{"formula": "protonolysis reaction NbF3I2(g) + HI(g) → NbF2I3(g) + HF(g)", "xc": "ωB97X-D3(BJ)", "S(TS) − S(separated reactants) at 298 K and 1 bar on the singlet spin surface [J/(mol K)]": -154.6, "ZPE correction to the singlet barrier height measured from the isolated reactants [kJ/mol]": -0.5}
{"formula": "gas-phase dissociative ionization e⁻ + Ru(NMe2)3 → Ru(NMe2)2 + NMe2⁺ (rearranged) + 2 e⁻", "xc": "ωB97M-V//ωB97X-D3(BJ)", "remark": "not checked against measurements", "thermodynamic threshold energy at 0 K [eV]": 8.71}
{"formula": "wurtzite gallium mononitride", "sg": "P63mc, #186", "case": "interstitial molybdenum atom, charge +1, spin 1/2, about C3v symmetry, nucleus: Ga with 4 N at 1.93 to 1.95 Å, 3.78 Å from the atom with the most spin, mean of 3 alike", "xc": "PBEsol on HSE06 geometries", "remark": "the isotropic part lacks core polarization", "A_iso(⁶⁹Ga) [MHz]": 31.9, "dipolar hyperfine coupling T(⁶⁹Ga) (A∥ = A_iso + 2T) [MHz]": 2.08}
{"formula": "a-SiO2 with 4.1 surface OH sites per nm²", "case": "band of the bend of OH bonded to Si (the highest in wavenumber of 3 such; one mode per cell) at the reacting site before the step O-H* + SiMe3(NC4H8) → O-SiMe2(NC4H8)* + CH4, 1.5 nm² cell", "xc": "r2SCAN+rVV10", "remark": "not checked against measurements; one small patch, and a learned potential made the glass", "surface-normal component of the infrared intensity per cell [km/mol]": 12}
{"formula": "reaction Ni(iPr-dad)2(g) + 38 O3(g) → Ni(s) + 12 CO2(g) + 4 HCN(g) + 38 O2(g) + 14 H2O(g)", "case": "iPr-dad: 1,4-diisopropyl-1,4-diazabutadiene", "xc": "ωB97M(2) with measured sublimation enthalpies", "remark": "the same calculation in ωB97M-V missed its lab check", "298 K reaction enthalpy [eV]": -147.15}
{"formula": "boron nitride (BN)", "sg": "F-43m, #216", "case": "boron-site antimony, charge +2", "xc": "r2SCAN + T-matrix", "remark": "not checked against measurements; the defect's scattering is probably a little low; a charged defect's resonance can depend on the cell's size", "lowest phonon scattering resonance frequency (sharp or broad) from phase-shift analysis [THz]": 5.6}
{"formula": "polar orthorhombic (Pca21) HfO2 with Al on 12.5% of the cation sites and compensating vacancies on 3.12% of the O sites", "case": "(001) film at -2% biaxial strain, one quasi-random Hf28Al4O62 cell, lowest unconstrained path found for polarization reversal in 32 formula units", "xc": "r2SCAN", "remark": "not checked against measurements; a more distorted form of the stress-free polar phase is lower", "activation barrier for ferroelectric switching [meV per formula unit]": 6.1}
{"formula": "W/o-Hf0.5Zr0.5O2/W stack in short circuit ((001)-oriented Pca2_1 film, (110)-oriented metal)", "case": "8 cation planes thick, ordered alloy, bcc W strained to fit the film, abrupt single-domain model, polarization counted from cubic fluorite, with Ti in place of the metal of the electrode's first plane at its top interface, at the bottom electrode", "xc": "LDA on r2SCAN+rVV10 geometries", "remark": "the same calculation in r2SCAN+rVV10 missed its lab check; a band edge is near the Fermi level in r2SCAN+rVV10, so carriers may spill into the film; electrons in the film probably pin an interface's barrier; includes any change in the interface's bonding", "ferroelectric modulation of the electron barrier height (polarisation away from minus towards the electrode) [eV]": -0.62}
{"formula": "gallium monophosphide (GaP)", "sg": "F-43m, #216", "case": "P knock-on, bonded to 4 Ga, 144-atom cell at 0 K, kicked about 3° off [110], 33° from pointing at a bonded neighbour, on a line that passes 0.2 Å from the P atom 3.9 Å ahead", "xc": "r2SCAN molecular dynamics", "maximum kinetic energy of any atom other than the PKA at a recoil energy of 17.2 eV [eV]": 3.4, "maximum kinetic energy of any atom other than the PKA at a recoil energy of 18.8 eV [eV]": 3.6, "maximum kinetic energy of any atom other than the PKA at a recoil energy of 20.6 eV [eV]": 3.9}
{"formula": "Al(CH3)F adsorbate on Pt(111)", "xc": "RPBE//rev-vdW-DF2", "remark": "the same calculation in rev-vdW-DF2 missed its lab check; a bond is so stretched that an adsorbate may be little more than its pieces; some starts fell apart, so it may be short-lived", "energy of formation from Al(s), CH4(g), HF(g) and H2(g) [eV]": -2.23}
{"formula": "lone Al adatom at a step of Rh(100) whose edge runs along a close-packed row", "xc": "transition-state theory on PBEsol", "remark": "the same calculation in r2SCAN+rVV10 missed its lab check on barriers", "rate constant k(25 °C) per path for terrace hops [s⁻¹]": 7.3e-05, "rate constant k(100 °C) per path for terrace hops [s⁻¹]": 0.19, "rate constant k(250 °C) per path for terrace hops [s⁻¹]": 1500, "rate constant k(400 °C) per path for terrace hops [s⁻¹]": 220000}
{"formula": "CoSi2", "sg": "Fm-3m", "case": "O trapped at a vacancy of Co, O next to 2 Si, including the vacancy's formation, O taken from O2 gas, removed Co referred to the pure element", "xc": "PBEsol on rescaled r2SCAN geometries", "remark": "not checked against measurements", "solution energy without ZPE correction [eV]": 0.16, "dissolution energy with r2SCAN zero-point correction [eV]": 0.18}
{"formula": "4H-carborundum", "case": "pair made of silicon-site aluminum and silicon-site vanadium, 4H polytype, charge -1, spin 1/2, on the hexagonal site of Si and the quasi-cubic site of Si, about Cs symmetry, nucleus: V with 4 C at 1.92 to 1.98 Å, part of the defect and with the most spin", "xc": "HSE06", "remark": "transition-metal guests' couplings missed their lab check; the orbital term is left out, and may be large", "isotropic ⁵¹V hyperfine coupling constant [MHz]": -64.0, "A_dip(⁵¹V) (A∥ = A_iso + 2A_dip) [MHz]": -93.6}
{"formula": "Cl-terminated Si(100)-(2×1) (one Cl per dimer atom)", "case": "surface Cl atom (bonded to Si of the adsorbate; 0.1 Å below the adsorbate-free surface's top heavy atom) beside reacted SiCl2 (turned into Cl3Si (with Cl from the slab, on Si)), coverage 0.85 per nm²", "xc": "HSE06 ΔSCF on r2SCAN+rVV10 geometries", "remark": "its lab check passed, but had no case like this; other products may be lower", "BE(Cl 2p3/2) relative to E_vac of the surface prior to adsorption (single-line experimental calibration) [eV]": 204.87}
{"formula": "monoclinic gallium sesquioxide", "case": "pair made of gallium-site lithium and oxygen-site nitrogen, charge +2, spin 1/2, on the Ga site with 4 O at a mean 1.84 Å and the O site with 3 Ga at a mean 1.87 Å, about C1 symmetry, nucleus: Ga with 6 O at 1.91 to 2.17 Å, 3.03 Å from the atom with the most spin", "xc": "r2SCAN on HSE06 geometries", "remark": "the isotropic part lacks core polarization; in a test radical the isotropic part was over 25% off the all-electron value", "A_iso(⁶⁹Ga) [MHz]": 48.4, "dipolar hyperfine coupling T(⁶⁹Ga) (A∥ = A_iso + 2T) [MHz]": 4.50}
{"formula": "Al2O3 on InGaZnO4 (both amorphous)", "case": "Zn atom (bonded to 5 O at 1.94 to 2.29 Å; 3.4 Å from the defect's centre; 0.5 Å into the amorphous InGaZnO4 from the interface) at C on O's site with added H (charge +5; 2.7 Å into the amorphous InGaZnO4 from the interface) in a stack", "xc": "PBEsol ΔSCF on HSE06 geometries", "remark": "atoms' shifts narrowly missed their lab check; one small model of the interface; includes a wider rearrangement of the stack; atoms move off their sites", "Zn 2p CLS vs. the same atom with the defect absent [eV]": 1.80, "Zn 2p binding-energy shift excluding final-state screening, vs. the same atom with no defect [eV]": 1.78, "ΔEB^final(Zn 2p), screening term only, vs. the same atom without the defect [eV]": 0.02}
{"formula": "In-Ga-O in the amorphous phase (In:Ga at. ratio 3:1)", "case": "O atom (neighbours In at 2.10 Å (which has 5 O), In at 2.14 Å (5 O), In at 2.18 Å (5 O); 2.86 Å from the defect) at an O vacancy (charge +2; the missing O was bonded to 4 In; nearest metals In at 2.2 Å, In at 2.4 Å, In at 2.7 Å, In at 2.7 Å and In at 3.3 Å)", "xc": "r2SCAN ΔSCF", "remark": "not checked against measurements; a learned potential made the glass; includes a lasting rearrangement of the glass; without the cell's charged background, about 0.2 eV higher per unit of positive charge", "core-electron binding energy shift ΔCEBE of O 1s from the O mean in the defect-free film [eV]": -0.54}
{"formula": "Ir(Me-amd)(CO)2(ads) → Ir(CH3NC(CH3)NCH2)(CO)2(ads) + H(ads) on the Ir(111) surface precovered with 6.2 CN per nm²", "case": "1.61 nm² cell, Me-amd: N,N'-dimethylacetamidinate", "xc": "RPBE//rev-vdW-DF2", "remark": "the layer rearranges into a higher form than its reference, and a lower one may exist; the search may have missed a lower arrangement of the layer; it binds differently on the clean surface; the clean surface's cell may differ in width; the top lies below the separated reactants or products", "difference in gas-referenced transition-state energy between the covered and clean surfaces (covered − clean) [eV]": -1.62}
{"formula": "NH2NH on C6H6/Mo(110) at a precoverage of 1.7 C6H6/nm²", "case": "1.75 nm² cell", "xc": "RPBE//rev-vdW-DF2", "remark": "the same calculation in rev-vdW-DF2 missed its lab check on clean surfaces; the clean surface's cell may differ in width", "coverage-induced change in adsorption energy from the clean surface (positive if weaker) [eV]": 0.42}
{"formula": "hexagonal lanthanum sesquioxide", "sg": "P-3m1, #164", "case": "lanthanum-site iron, charge +3, spin 2, about C1 symmetry, nucleus: Fe with 4 O at 1.70 to 1.73 Å, part of the defect and with the most spin", "xc": "HSE06", "remark": "transition-metal guests' couplings missed their lab check; this charge is never the stable one; a lower, rearranged state exists; the orbital term is left out, and may be large", "⁵⁷Fe hyperfine coupling constant A1 (principal values A1, A2, A3 in order of increasing magnitude) [MHz]": -8.10, "intermediate-magnitude eigenvalue of the iron-57 hyperfine A-tensor [MHz]": -8.64, "principal ⁵⁷Fe hyperfine coupling constant of largest magnitude [MHz]": -12.2, "core polarisation contribution to the ⁵⁷Fe Fermi contact coupling [MHz]": -21.0}
{"formula": "monoclinic HfO2(-111) after fluorination to a coverage of 18.3 F/nm²", "case": "one impact of a neutral 25 eV Xe atom, incident along the normal, on a line that passes 1.14 Å from F 1.0 Å above the top and 1.30 Å from Hf 0.5 Å below the top, slab at 0 K", "xc": "r2SCAN molecular dynamics", "remark": "not checked against measurements; one trajectory, not a mean", "number of ruptured slab bonds left unhealed between the remaining atoms after relaxation": 0.00}
{"formula": "a-Si3N4 surface model with NH2 and NH terminations (areal densities of 4.3 and 4.3 nm⁻², respectively)", "case": "band of the symmetric N-H stretch of hydrogen-bonded NH2 bonded to Si (one mode per cell) at the reacting site after the step N-H* + SiMe3(NMe2) → N-SiMe3* + HNMe2, 1.2 nm² cell", "xc": "r2SCAN+rVV10", "remark": "one small patch, and a learned potential made the glass; the product may have lower forms", "average length of the bonds undergoing the stretching vibration [Å]": 1.013, "Cartesian interatomic force constant along the bond [eV/Å²]": 40.6, "HB length (H...N) [Å]": 2.06}
{"formula": "magnesium monoxide (MgO)", "sg": "Fm-3m, #225", "case": "pair made of magnesium-site gallium and an interstitial hydrogen atom, charge -1, spin 1/2, about C3v symmetry, nucleus: H with 1 Ga at 1.61 Å and 3 Mg at 1.84 Å, part of the defect, 1.61 Å from the atom with the most spin", "xc": "PBEsol on HSE06 geometries", "remark": "this charge is never the stable one", "¹H Fermi contact coupling [MHz]": 215, "T(¹H) (A∥ = A_iso + 2T) [MHz]": 1.07, "Voronoi spin population of the atom [electrons]": 0.109}
{"formula": "polar orthorhombic (Pca21) Hf0.5Zr0.5O2 with Lu on 6.25% of the cation sites and compensating vacancies on 1.56% of the O sites", "case": "clamped to the polar phase's (111) plane at 0% biaxial strain, in its own lowest orientation, one quasi-random Hf15Zr15Lu2O63 cell", "xc": "LDA", "remark": "not checked against measurements", "smallest of the three pseudocubic lattice parameters [Å]": 5.008, "intermediate axis length of the pseudocubic unit cell [Å]": 5.044, "longest edge of the pseudocubic cell [Å]": 5.196}
{"formula": "Ru-doped 2H-MoTe2 (P63/mmc) with 4.17% of Mo sites substituted (5.4×10²⁰ cm⁻³)", "case": "bulk layered crystal, periodic array of neutral dopants, at the undoped r2SCAN+rVV10 lattice, site symmetry mm2, no spin-orbit coupling", "xc": "r2SCAN on r2SCAN+rVV10 geometries", "remark": "not checked against measurements; another form is close in energy, and other methods may prefer it", "dopant-induced shift of the lowest CBM sublevel [eV]": 0.001, "spectral weight of the lowest sublevel of the split CBM [%]": 70, "E(2nd-lowest split CBM level, doped) − E_CBM(undoped) [eV]": 0.180, "unfolding weight of the second CBM sublevel in order of increasing energy [%]": 14}
{"formula": "uncoated TiN(100) substrate", "case": "ordered monolayer of the sulfonic acid C18H38O3S (R-SO3H → RSO3* + ½ H2, R = octadecyl), 3.74 molecules per nm², 1 per cell", "xc": "optB88-vdW on rev-vdW-DF2 geometries", "remark": "not checked against measurements", "energy change per molecule on reaction of the gas with the uncoated surface (negative if energy is released) [eV]": -4.80}
{"formula": "AlAs (F-43m) with Se on 1.56% of the As sites (3.4×10²⁰ cm⁻³)", "case": "periodic array of neutral dopants, at the undoped r2SCAN lattice, no spin-orbit coupling", "xc": "TASK on r2SCAN geometries", "remark": "not checked against measurements", "doping-induced valence band edge shift (aligned at the host cores) [eV]": -0.024, "unfolded spectral weight of the valence band maximum [%]": 98, "Se contribution to the valence band maximum [%]": 0.4, "host-core-aligned shift of the conduction band minimum (CBM) with doping [eV]": -0.049, "conduction-band-edge spectral weight after doping [%]": 99, "Se contribution to the conduction band minimum [%]": 1.6}
{"formula": "tetragonal (P42/nmc) ZrO2 with Ba on 3.12% of the cation sites and Mo on 3.12% of the cation sites", "case": "stress-free, one quasi-random Zr30BaMoO64 cell", "xc": "LDA", "remark": "the same calculation in r2SCAN+rVV10 missed its lab check", "energy relative to the polar orthorhombic Pca2_1 phase [meV per formula unit]": -7.0}
{"formula": "bare In0.5Ga0.5As (110) substrate", "case": "surface In atom (bonded to 3 As, and to 2 F of the adsorbate; 2.4 Å below the adsorbate-free surface's top heavy atom) beside reacted ClF3 (split into Cl (on As and In), F (on Ga), F (on In) and F (on Ga and In)), coverage 0.69 per nm²", "xc": "r2SCAN ΔSCF on r2SCAN+rVV10 geometries", "remark": "its lab check passed, but had no case like this; the alloy is an ordered stand-in; its calibration, in a metal, may not carry over; other products may be lower", "BE(In 3d5/2) relative to E_vac of the surface prior to adsorption (single-line experimental calibration) [eV]": 449.23}
{"formula": "(21-34) twin boundary in hcp hafnium", "xc": "r2SCAN", "remark": "not checked against measurements", "ideal work of separation referenced to relaxed pristine surfaces [J m-2]": 3.34, "work of cohesion of the perfect crystal across the grain-boundary planes [J m-2]": 4.32}
{"formula": "amorphous indium gallium zinc oxide with an atomic ratio of In:Ga:Zn = 1:4:1", "case": "O atom (of a hydroxyl; neighbours Ga at 1.94 Å (which has 4 O), Zn at 2.04 Å (4 O); H at 0.970 Å; 0.97 Å from the defect) at interstitial H (charge +1; as a hydroxyl; nearest metals Ga at 2.5 Å, Zn at 2.5 Å, In at 3.0 Å, Ga at 3.4 Å and In at 3.4 Å), 1 eV broadening, energy scale calibrated to ZnO's measured peak", "xc": "r2SCAN with a full core hole", "remark": "such values missed their lab check; a learned potential made the glass", "O K-edge absorption onset at a cross section of 0.25 Mb [eV]": 533.91, "O K-edge XAS centroid (528–548 eV) [eV]": 539.34, "position of the 1st of 2 absorption peaks at the O K edge [eV]": 536.6, "O K-edge photoabsorption peak location (no. 2 of 2) [eV]": 539.9}
{"formula": "GeSi3", "sg": "P-4m2, #115", "case": "silicon-site calcium, an ordered alloy, on the 2g site with 2 Si + 2 Ge neighbours at a mean 2.38 Å", "xc": "DD-RSH-CAM", "remark": "may be too deep; a charge may not be stable; this method missed its lab check", "E_CBM - E(2-/-) [eV]": 0.11}